First-principles data

formula, system, functional, remark, transition level above valence band of orthorhombic HfO2 (+1/0) [eV], transition level below conduction band of orthorhombic HfO2 (+1/0) [eV], transition level above valence band of amorphous SiO2 (+1/0) [eV], transition level below conduction band of amorphous SiO2 (+1/0) [eV]
O vacancy near the interface of orthorhombic HfO2(100) on amorphous SiO2, "site 0.3 Å inside orthorhombic HfO2, counted from interface 2, coordinated to 2 Hf and 1 Si", DFT-HSE06, one site in one model; a metastable level; a nearby site is lower; a lower state of another sort isn't counted; this method missed its lab check, 2.50, 3.53, 2.92, 4.55